First-principles data

1. the reaction AlI3* → AlI2* + I* on Al-terminated Al3Ta(110) precovered with 8.6 Cl per nm², 1.4 nm² cell: harmonic transition-state theory on optB88-vdW//rev-vdW-DF2 (remark: the same calculation in rev-vdW-DF2 missed its lab check on clean surfaces' barriers; the layer has a lower arrangement that the search missed; the surface itself rearranges; counts from the reactant's rearranged layer; may include a further rebuilding of the surface; may be too fast, as any rise to the separated fragments isn't counted) log10 of the reactive sticking coefficient at 300 °C, neglecting site blocking by the layer -7.4
2. splitting of H2* into 2 H* on RhAl(110) terminated by both Al and Rh, with Cl precoverage of 6.9 per nm², in-plane cell area 1.01 nm²: harmonic transition-state theory on r2SCAN+rVV10//rev-vdW-DF2 (remark: the same calculation in rev-vdW-DF2 missed its lab check on clean surfaces' barriers; any barrier to entering the layer is left out) log10 of the reactive sticking coefficient at 300 °C, neglecting site blocking by the layer 0.0
3. reaction Mo((CH3)3CN)2(N(CH3)2)2* → Mo(CH3C(CH2)(CH3)N)((CH3)3CN)(N(CH3)2)2* + H* on Si-terminated tetragonal MoSi2(112) precovered with 19.4 Mo per nm², in-plane cell area 1.65 nm²: harmonic transition-state theory on optB88-vdW//rev-vdW-DF2 (remark: the same calculation in rev-vdW-DF2 missed its lab check on clean surfaces' barriers; may be too fast, as any rise to the separated fragments isn't counted) log10 of the reactive uptake coefficient per gas-surface collision at T = 300 °C 0.0
4. (CH3)3CNH2* dissociation to (CH3)3CNH* + H* on O/Mo(110) with 10.7 O atoms/nm², in-plane cell area 1.12 nm²: harmonic transition-state theory on rev-vdW-DF2 (remark: this method missed its lab check on clean surfaces' barriers; the layer has a lower arrangement that the search missed; the barrier may be too high, as the path starts above the reactants' lowest state; the layer rearranges into a higher form than its reference, and a lower one may exist; any barrier to entering the layer is left out; may be too fast, as any rise to the separated fragments isn't counted) log10 of the reactive sticking coefficient at 300 °C, neglecting site blocking by the layer -3.2
5. Ir(CH2CHCH2)3* dissociation to Ir(CH2CHCH2)2(CH2CHCH)* + H* on O/Ir(111) with 7.4 O atoms/nm², in-plane cell area 1.61 nm²: harmonic transition-state theory on optB88-vdW//rev-vdW-DF2 (remark: the same calculation in rev-vdW-DF2 missed its lab check on clean surfaces' barriers; the barrier may be too low, as DFT didn't follow the whole path; any barrier to entering the layer is left out; may be too fast, as any rise to the separated fragments isn't counted) log10 of the reactive sticking coefficient at 300 °C, neglecting site blocking by the layer -0.4
6. the reaction C2H2* → 2 CH* on Al/Co-terminated CoAl(110) precovered with 4.4 CO per nm², 0.91 nm² cell: harmonic transition-state theory on optB88-vdW//rev-vdW-DF2 (remark: the same calculation in rev-vdW-DF2 missed its lab check on clean surfaces' barriers; any barrier to entering the layer is left out) log10 of the reactive sticking coefficient at 300 °C, neglecting site blocking by the layer 0.0
7. *Mo(CO)6 → *Mo(CO)5 + *CO on the Si-terminated (110) facet of Mo5Si3: harmonic transition-state theory on RPBE//rev-vdW-DF2 log10 of the reactive uptake coefficient per gas-surface collision at T = 300 °C -19.2
8. reaction AlH(CH3)2* → AlH(CH3)* + CH3* on Al-terminated γ-TiAl(110) precovered with 10.2 CH3 per nm², in-plane cell area 1.37 nm²: harmonic transition-state theory on r2SCAN+rVV10//rev-vdW-DF2 (remark: the same calculation in rev-vdW-DF2 missed its lab check on clean surfaces' barriers; the layer has a lower arrangement that the search missed; the surface itself rearranges; the energy of spin polarization is rev-vdW-DF2's; the layer rearranges into a higher form than its reference, and a lower one may exist; may include a further rebuilding of the surface; the slab's lower magnetic state isn't used; may be too fast, as any rise to the separated fragments isn't counted) log10 of the reactive sticking coefficient at 300 °C, neglecting site blocking by the layer -28.3